r2SCAN meta-GGA run on rhombohedral MgZn2WO6 [R3], point defect In(Zn) (3-fold site), 1/8 substitution finished: net spin moment of the cell = 1 μB, largest spin moment on one atom = 0.169 μB
HSE06 hybrid DFT run on trigonal AcMoGeO6 [P312], point defect Mo(i)⁰, periodic cell with 27 atoms (remark: doubtful) finished: net spin moment of the cell = 5 μB, largest spin moment on one atom = 1.635 μB
r2SCAN meta-GGA run on rhombohedral CsCrTe2 [R3m], point defect F(i)⁰, periodic cell with 28 atoms finished: net spin moment of the cell = 20.02 μB, largest spin moment on one atom = 3.421 μB
PBEsol+U run on rhombohedral La2CoAlO6 [R-3], point defect Zn(Co), 1/4 substitution finished: net spin moment of the cell = 11 μB, largest spin moment on one atom = 3.117 μB
HSE06 hybrid DFT run on LiScPb2O6 [R3], In substituting for Pb (site 1 of 2), 25% In finished: net spin moment of the cell = 1 μB, largest spin moment on one atom = 0.286 μB
r2SCAN meta-GGA run on trigonal Cd2OS [P3m1], point defect V(Cd)⁰ (next to 3 O and 1 S), periodic cell with 36 atoms (remark: doubtful: the moment doesn't fit the electron count, so bands are partly filled on this k-mesh) finished: net spin moment of the cell = 1 μB, largest spin moment on one atom = 0.101 μB
B3LYP run on orthorhombic InGa5As3Sb3 [Pmm2], point defect V(Sb)⁰ (site 3 of 3), periodic cell with 24 atoms (remark: doubtful) finished: net spin moment of the cell = 0.250 μB, largest spin moment on one atom = 0.068 μB
GGA-PBEsol run on α-quartz SiO2 [P3_221], point defect Sb(Si), doped with 11.1% antimony finished: net spin moment of the cell = 1 μB, largest spin moment on one atom = 0.215 μB
GGA-PBEsol run on delafossite CuInO2 [R-3m], Be substituting for In, 1 in 7 (remark: doubtful) finished: net spin moment of the cell = 1 μB
DFT-LDA run on Rb4IrO4 [C2/m], neutral Rb vacancy (4-fold site), 36-atom cell finished: net spin moment of the cell = 11 μB, largest spin moment on one atom = 1.470 μB
GGA-PBEsol run on tetragonal CrPt6Au [P4/mmm], point defect Ga(Pt) (next to 4 Au and 8 Pt), 1/24 substitution (remark: doubtful) finished: net spin moment of the cell = 7.856 μB
r2SCAN meta-GGA run on monoclinic Ge2N2O [Cm], point defect W(Ge), 1/12 substitution finished: net spin moment of the cell = 2 μB
TASK run on rhombohedral Mg2Y3CrS8 [R-3m], point defect Br(S) (next to 1 Mg and 3 Y), 1/16 substitution finished: net spin moment of the cell = 6.983 μB, largest spin moment on one atom = 3.684 μB
HSE06 hybrid DFT run on rhombohedral SrTiO3 [R-3c], point defect V(O)⁰, periodic cell with 40 atoms (remark: doubtful) finished: net spin moment of the cell = 2 μB
WC run on chalcopyrite ZnSnP2, point defect Nb(Sn), 1/8 substitution finished: net spin moment of the cell = 0.980 μB, largest spin moment on one atom = 0.666 μB
r2SCAN meta-GGA run on trigonal CsNaPH [P3m1], point defect Ca(Na), 1/9 substitution finished: net spin moment of the cell = 1 μB
GGA-PBEsol run on rhombohedral MgB2GeO6 [R-3], point defect V(B)⁰, periodic cell with 40 atoms finished: net spin moment of the cell = 3 μB, largest spin moment on one atom = 0.760 μB
r2SCAN meta-GGA run on monoclinic CdInGaO4 [Cm], point defect Cu(Cd), 1/4 substitution finished: net spin moment of the cell = 1 μB, largest spin moment on one atom = 0.681 μB
r2SCAN meta-GGA run on monoclinic Li2Ti6O13 [C2/m], point defect In(Ti) (site 2 of 3), 1/12 substitution finished: net spin moment of the cell = 1 μB, largest spin moment on one atom = 0.647 μB
TASK run on orthorhombic ordered Ba0.75Ca0.25Se [Cmmm], point defect Sb(Se) (next to 5 Ba and 1 Ca), 1/16 substitution finished: net spin moment of the cell = 1 μB, largest spin moment on one atom = 0.305 μB
r2SCAN meta-GGA run on trigonal In3Al3P4As2 [P3m1], point defect Si(P) (site 4 of 4), 1/12 substitution (remark: doubtful) finished: net spin moment of the cell = 0.204 μB, largest spin moment on one atom = 0.019 μB
r2SCAN+D3(BJ)-ATM run on rhombohedral Cd7S2Te5 [R3m], point defect V(Cd)⁰ (site 3 of 7), periodic cell with 42 atoms (remark: doubtful) finished: net spin moment of the cell = 0.232 μB, largest spin moment on one atom = 0.091 μB
DFT-LDA run on cubic K2LaO6I [Fm-3m], point defect V(I)⁰, periodic cell with 40 atoms (remark: doubtful) finished: net spin moment of the cell = 0.049 μB, largest spin moment on one atom = 0.004 μB
TM run on monoclinic VPO4F [C2/c], point defect v(V)⁰, periodic cell with 28 atoms finished: net spin moment of the cell = 0.999 μB, largest spin moment on one atom = 0.266 μB